According to DFT (r2SCAN), a defect pair of a tungsten vacancy and a tungsten vacancy in 2H-tungsten(IV) selenide in P6$_{3}$/mmc, no. 194 (2H structure, lattice parameters fixed at measured values, net charge 0) has a Bader charge of Se (mean over 2 atoms 3.5 Å from the defect's centre) of -0.50 e, a Bader charge of Se (mean over 2 atoms 3.8 Å from the defect's centre) of -0.51 e, a Bader charge of Se (one atom 3.9 Å from the defect's centre) of -0.49 e, a Bader charge of W (one atom 4.0 Å from the defect's centre) of 1.14 e, a Bader charge of Se (one atom 4.2 Å from the defect's centre) of -0.39 e and a Bader charge of W (mean over 2 atoms 4.8 Å from the defect's centre) of 1.17 e.